First-principles data

At the DFT-r2SCAN level, IrBiS [Pca21] shows a mass per unit volume of 12.12 g/cm³, a mean nearest-neighbour (NN) spacing of 2.488 Å, a length of lattice vector a of 6.198 Å, a b lattice parameter of 6.178 Å, a cell parameter along the c axis of 6.202 Å and a mean Bi-site bond distance (CN = 4) of 2.683 Å. When IrBiS (pyrite type, P213) is measured, the density is 12.41 g/cm³ (298 K, ordered, X-ray density). According to DFT (LDA), half-Heusler HfIrBi has a formation enthalpy of -0.61 eV/atom. According to DFT-PBEsol, Mg2TeS [Pm] has a formation enthalpy of -1.10 eV/atom. At the DFT-HSE06 level, Nb4GeC2Sb [P-6m2] (remark: doubtful: it includes the strain energy of another functional's geometry) shows a formation enthalpy of -0.60 eV/atom. According to DFT-PBEsol, GeS [P2_13] has a mass per unit volume of 4.550 g/cm³, a mean nearest-neighbour (NN) spacing of 2.627 Å, a length of lattice vector a of 5.346 Å and a mean S-site bond distance (CN = 3) of 2.627 Å. Experiment gives GeS (amorphous) a density of 3.31 g/cm³. At the DFT-PBEsol level, TaWMo [Amm2] shows an electron-phonon interaction constant lambda of 0.215 and a 300 K electron mean free path of 20.57 nm. According to DFT-r2SCAN, La2Ge2Se [R-3m] (at p = 8 GPa) has a length of lattice vector a of 4.222 Å, a cell parameter along the c axis of 22.98 Å, a mass per unit volume of 7.049 g/cm³, a mean nearest-neighbour (NN) spacing of 2.797 Å, a shortest bond length from Se to its first coordination sphere of 3.027 Å and a first-shell Se bond distance (max.) of 3.027 Å. According to DFT-HSE06, In4LaY [F-43m] has a lowest optical-branch frequency at the BZ center (negative for an imaginary mode) of 39.11 cm⁻¹. At the DFT-HSE06 level, Hf3ZrO8 [P-4m2] (-1.5% biaxial strain in the (100) plane) shows a computed bandgap of 5.99 eV. According to DFT-PBEsol, RuCoNi2Si8 [P4/mmm] (remark: without LO-TO splitting) has a top zone-centre optical mode of 442 cm⁻¹. At the DFT-HSE06 level, RbAuSe [Cmcm] shows a computed direct gap Eg,dir of 2.888 eV. At the DFT-r2SCAN level, WSi2C3 [Imm2] (-0.75% uniaxial strain along [001]) shows an electronic density of states near the Fermi level (within about 0.2 eV) of 0.377 states/eV per atom, a strain-induced change in total energy of 0.472 meV/atom and a uniaxial stress (+ tensile, − compressive) of -1.845 GPa.